Calculations on Lu2NiSn6 (Cmmm) (r2SCAN structure, axes a < c < b) with r²SCAN with spin–orbit coupling + Boltzmann transport with a constant mean free path (remark: the same calculation in r2SCAN missed its lab check; so anisotropic that a polycrystal's value can lie far from the mean) yield an apparent carrier density 1/(e·abs(⟨R_H⟩)) at 295 K of 1.56 ×10²² cm⁻³ and a μ_H/λ at 295 K (mean free path λ in nm) of 2.09 cm²/Vs.
Calculations on TaB (Cmcm) (r2SCAN structure, axes c < a < b) with LAK + Boltzmann transport with a constant mean free path (remark: the same calculation in r2SCAN missed its lab check) yield an apparent carrier density 1/(e·abs(⟨R_H⟩)) at 295 K of 0.966 ×10²² cm⁻³ and a μ_H/λ at 295 K (mean free path λ in nm) of 4.39 cm²/Vs.
Calculations on Ta3AlC2 (P63/mmc) (relaxed using the r2SCAN functional) with HSE06 + Boltzmann transport with a constant mean free path (remark: the same calculation in r2SCAN missed its lab check; this method found a gap on its coarse mesh, which may be false) yield an apparent carrier density 1/(e·abs(⟨R_H⟩)) at 295 K of 0.390 ×10²² cm⁻³ and a μ_H/λ at 295 K (mean free path λ in nm) of 1.83 cm²/Vs.
With LAK + Boltzmann transport with a constant mean free path, we obtain for Rh2Al9 (P21/c) (relaxed using the r2SCAN functional, a the shortest axis and c the longest) (remark: the same calculation in r2SCAN missed its lab check) an apparent carrier density 1/(e·abs(⟨R_H⟩)) at 295 K of 1.30 ×10²² cm⁻³ and a μ_H/λ at 295 K (mean free path λ in nm) of 1.87 cm²/Vs.
Calculations on m-tantalum trisulphide (structure optimized with r2SCAN, axes chosen so that c > a > b) with r²SCAN with spin–orbit coupling + Boltzmann transport with a constant mean free path (remark: the same calculation in r2SCAN missed its lab check; without dispersion, so weakly bound layers or chains may lie too far apart; so anisotropic that a polycrystal's value can lie far from the mean; numerically unsure, as it hardly conducts in one direction) yield an apparent carrier density 1/(e·abs(⟨R_H⟩)) at 295 K of 0.276 ×10²² cm⁻³.
Calculations on Heusler Ni2ScAl (relaxed using the r2SCAN functional) with PBEsol + Boltzmann transport with a constant mean free path (remark: the same calculation in r2SCAN missed its lab check) yield an apparent carrier density 1/(e·abs(⟨R_H⟩)) at 295 K of 4.91 ×10²² cm⁻³ and a μ_H/λ at 295 K (mean free path λ in nm) of 1.42 cm²/Vs.
Calculations on SrAu3Ge (P4/nmm) (relaxed using the r2SCAN functional) with PBEsol + Boltzmann transport with a constant mean free path (remark: the same calculation in r2SCAN missed its lab check) yield an apparent carrier density 1/(e·abs(⟨R_H⟩)) at 295 K of 2.12 ×10²² cm⁻³ and a μ_H/λ at 295 K (mean free path λ in nm) of 2.12 cm²/Vs.
With r²SCAN with spin–orbit coupling + Boltzmann transport with a constant mean free path, we obtain for TlCu6S4 (I4/mmm) (relaxed using the r2SCAN functional) (remark: the same calculation in r2SCAN missed its lab check; so anisotropic that a polycrystal's value can lie far from the mean) an apparent carrier density 1/(e·abs(⟨R_H⟩)) at 295 K of 0.862 ×10²² cm⁻³ and a μ_H/λ at 295 K (mean free path λ in nm) of 2.00 cm²/Vs.
Calculations on Hf2PdSb3 (P-4m2) (relaxed using the r2SCAN functional) with HSE06 + Boltzmann transport with a constant mean free path (remark: the same calculation in r2SCAN missed its lab check; so anisotropic that a polycrystal's value can lie far from the mean) yield an apparent carrier density 1/(e·abs(⟨R_H⟩)) at 295 K of 1.08 ×10²² cm⁻³ and a μ_H/λ at 295 K (mean free path λ in nm) of 2.80 cm²/Vs.
Calculations on D011 Al3Ni (structure optimized with r2SCAN, axes chosen so that b > a > c) with PBEsol + Boltzmann transport with a constant mean free path (remark: the same calculation in r2SCAN missed its lab check) yield an apparent carrier density 1/(e·abs(⟨R_H⟩)) at 295 K of 1.66 ×10²² cm⁻³ and a μ_H/λ at 295 K (mean free path λ in nm) of 2.53 cm²/Vs.
With r²SCAN with spin–orbit coupling + Boltzmann transport with a constant mean free path, we obtain for Y4PtGa12 (Im-3m) (r2SCAN structure) (remark: the same calculation in r2SCAN missed its lab check) an apparent carrier density 1/(e·abs(⟨R_H⟩)) at 295 K of 2.24 ×10²² cm⁻³ and a μ_H/λ at 295 K (mean free path λ in nm) of 1.00 cm²/Vs.
With r²SCAN with spin–orbit coupling + Boltzmann transport with a constant mean free path, we obtain for Al8Mo3 (C2/m) (r2SCAN structure, axes b < a < c) (remark: the same calculation in r2SCAN missed its lab check; its Fermi surface is small, so slight doping could change this greatly; it has a gap, or nearly one, in some functional, so may be no metal) an apparent carrier density 1/(e·abs(⟨R_H⟩)) at 295 K of 0.0477 ×10²² cm⁻³ and a μ_H/λ at 295 K (mean free path λ in nm) of 2.87 cm²/Vs.
With LAK + Boltzmann transport with a constant mean free path, we obtain for KHg (P-1) (r2SCAN structure, axes a < b < c) (remark: the same calculation in r2SCAN missed its lab check; so anisotropic that a polycrystal's value can lie far from the mean) an apparent carrier density 1/(e·abs(⟨R_H⟩)) at 295 K of 2.34 ×10²² cm⁻³ and a μ_H/λ at 295 K (mean free path λ in nm) of 0.673 cm²/Vs.
Calculations on Ni2CuSb (Fm-3m) (r2SCAN structure) with PBEsol + Boltzmann transport with a constant mean free path (remark: the same calculation in r2SCAN missed its lab check; the lattice has imaginary phonons at 295 K in one or more functionals) yield an apparent carrier density 1/(e·abs(⟨R_H⟩)) at 295 K of 11.4 ×10²² cm⁻³ and a μ_H/λ at 295 K (mean free path λ in nm) of 0.718 cm²/Vs.
With r²SCAN with spin–orbit coupling + Boltzmann transport with a constant mean free path, we obtain for Y3Zn11 (Immm) (relaxed using the r2SCAN functional, a the shortest axis and c the longest) (remark: the same calculation in r2SCAN missed its lab check) an apparent carrier density 1/(e·abs(⟨R_H⟩)) at 295 K of 3.75 ×10²² cm⁻³ and a μ_H/λ at 295 K (mean free path λ in nm) of 1.04 cm²/Vs.
With HSE06 + Boltzmann transport with a constant mean free path, we obtain for ScNiGa2 (Cmcm) (r2SCAN structure, axes a < c < b) (remark: the same calculation in r2SCAN missed its lab check) an apparent carrier density 1/(e·abs(⟨R_H⟩)) at 295 K of 1.72 ×10²² cm⁻³ and a μ_H/λ at 295 K (mean free path λ in nm) of 2.39 cm²/Vs.
Calculations on alpha-ThSi2-type lanthanum digermanide (I41/amd) (relaxed using the r2SCAN functional) with HSE06 + Boltzmann transport with a constant mean free path (remark: the same calculation in r2SCAN missed its lab check) yield an apparent carrier density 1/(e·abs(⟨R_H⟩)) at 295 K of 1.01 ×10²² cm⁻³ and a μ_H/λ at 295 K (mean free path λ in nm) of 3.31 cm²/Vs.
With PBEsol + Boltzmann transport with a constant mean free path, we obtain for NiAs-type lanthanum monoiodide (relaxed using the r2SCAN functional) (remark: the same calculation in r2SCAN missed its lab check; the structure isn't fully relaxed; without dispersion, so weakly bound layers or chains may lie too far apart; so anisotropic that a polycrystal's value can lie far from the mean) an apparent carrier density 1/(e·abs(⟨R_H⟩)) at 295 K of 1.33 ×10²² cm⁻³ and a μ_H/λ at 295 K (mean free path λ in nm) of 1.50 cm²/Vs.
Calculations on CaCd2 (Imma) (r2SCAN structure, axes a < b < c) with r²SCAN + Boltzmann transport with a constant mean free path (remark: this method missed its lab check; the bands' parts of the mean Hall coefficient nearly cancel, so unequal scattering could change even its sign) yield an apparent carrier density 1/(e·abs(⟨R_H⟩)) at 295 K of 57.8 ×10²² cm⁻³ and a μ_H/λ at 295 K (mean free path λ in nm) of 0.0726 cm²/Vs.
Calculations on Lu3BC3 (Cmcm) (relaxed using the r2SCAN functional, a the shortest axis and c the longest) with HSE06 + Boltzmann transport with a constant mean free path (remark: the same calculation in r2SCAN missed its lab check) yield an apparent carrier density 1/(e·abs(⟨R_H⟩)) at 295 K of 0.713 ×10²² cm⁻³ and a μ_H/λ at 295 K (mean free path λ in nm) of 1.06 cm²/Vs.
Calculations on CaC2-type yttrium dicarbide (relaxed using the r2SCAN functional) with HSE06 + Boltzmann transport with a constant mean free path (remark: the same calculation in r2SCAN missed its lab check) yield an apparent carrier density 1/(e·abs(⟨R_H⟩)) at 295 K of 2.58 ×10²² cm⁻³ and a μ_H/λ at 295 K (mean free path λ in nm) of 2.26 cm²/Vs.
With PBEsol + Boltzmann transport with a constant mean free path, we obtain for LiSrGe2 (Pnma) (structure optimized with r2SCAN, axes chosen so that c > a > b) (remark: the same calculation in r2SCAN missed its lab check; so anisotropic that a polycrystal's value can lie far from the mean) an apparent carrier density 1/(e·abs(⟨R_H⟩)) at 295 K of 1.05 ×10²² cm⁻³ and a μ_H/λ at 295 K (mean free path λ in nm) of 1.93 cm²/Vs.
Calculations on YCI (C2/m) (structure optimized with r2SCAN, axes chosen so that c > a > b) with r²SCAN + Boltzmann transport with a constant mean free path (remark: this method missed its lab check; without dispersion, so weakly bound layers or chains may lie too far apart; so anisotropic that a polycrystal's value can lie far from the mean; numerically unsure, as it hardly conducts in one direction) yield an apparent carrier density 1/(e·abs(⟨R_H⟩)) at 295 K of 0.313 ×10²² cm⁻³.
Calculations on Cu3Au-type Pt3Zn (relaxed using the r2SCAN functional) with r²SCAN + Boltzmann transport with a constant mean free path (remark: this method missed its lab check) yield an apparent carrier density 1/(e·abs(⟨R_H⟩)) at 295 K of 10.2 ×10²² cm⁻³ and a μ_H/λ at 295 K (mean free path λ in nm) of 0.918 cm²/Vs.